Within r²SCAN, Zr4TiRh5 (P4/mmm) is found to have a formation energy per atom of -0.78 eV atom⁻¹.

NNbTi₂Zn (P4/mmm, no. 123) was studied in r²SCAN, where its formation energy per atom equals -0.83 eV atom⁻¹.

B₄Ce₃Co₁₁ (P6/mmm, no. 191) was studied in r²SCAN, where its formation energy per atom equals -0.27 eV atom⁻¹.

MgAu2Al (P63/mmc) was studied in r²SCAN, where its formation energy per atom equals -0.53 eV atom⁻¹.

Nb₇O₁₃ (P1̄, no. 2) was studied in r²SCAN, where its formation energy per atom equals -2.68 eV atom⁻¹.

Within r²SCAN, NaLiCO₃ (lithium sodium carbonate) (P6̄, no. 174) is found to have a formation energy per atom of -1.95 eV atom⁻¹.

NbNi₂Zn (Fm3̄m, no. 225) was studied in r²SCAN, where its formation energy per atom equals -0.23 eV atom⁻¹.

AsTeZr₂ (P6₃/mmc, no. 194) was studied in r²SCAN, where its formation energy per atom equals -1.19 eV atom⁻¹.